According to ωB97M-V//r2SCAN+rVV10, the reaction HfH3* + F* + H2(g) → HfH4* + HF(g) at a top Hf atom (originally bonded to 6 F; already out on the surface, 6.3 Å from its lattice site) on fluorinated (-111)-oriented slab of monoclinic HfO₂ with 18.3 × 10¹⁴ fluorine atoms per cm² (reconstructed surface, 1.31 nm² cell) (remark: not checked against measurements; includes a rearrangement of the surface; the last uptake includes an O atom's return to its site; the surface has many rebuilt forms, and lower ones may exist; the surface is metastable, as it has a lower form) has a reaction energy ΔE for taking up the ligand of 1.97 eV.
At the ωB97M-V//r2SCAN+rVV10 level, the reaction Zr* + DME(g) → Zr(DME)* (DME = 1,2-dimethoxyethane) at the added Zr atom (originally bonded to 6 F) on β-ZrF₄(100) + 1 ZrF₄ unit (in-plane supercell area: 1.54 nm2) (remark: not checked against measurements) shows a reaction energy ΔE for taking up the ligand of -2.39 eV.
According to HSE06-D3(BJ)//r2SCAN+rVV10, the reaction Ga* + CH3CN(g) → Ga(CH3CN)* at a top Ga atom (originally bonded to 5 F) on GaF3(01-12) at its fivefold site (2.01 nm² cell) (remark: not checked against measurements) has a reaction energy ΔE for taking up the ligand of -1.75 eV.
At the r2SCAN+rVV10 level, the reaction Hf* + F* + Zn(C2H5)2(g) → Hf(C2H5)* + ZnF(C2H5)(g) at a top Hf atom (originally bonded to 6 F) on (-111) facet of HfF₄ (in-plane supercell area: 1.78 nm2) (remark: not checked against measurements) shows a reaction energy ΔE for taking up the ligand of 1.04 eV.
At the ωB97M-V//r2SCAN+rVV10 level, the reaction SnH2* + F* + SiH4(g) → SnH3* + SiH3F(g) at a top Sn atom (originally bonded to 6 F) on (001) facet of SnF₄ (in-plane supercell area: 1.65 nm2) (remark: not checked against measurements; a state may be metastable) shows a reaction energy ΔE for taking up the ligand of 0.07 eV.